- trigonal BaScP2O8 in P-3m1: GAM V/N 15.4 Å3/atom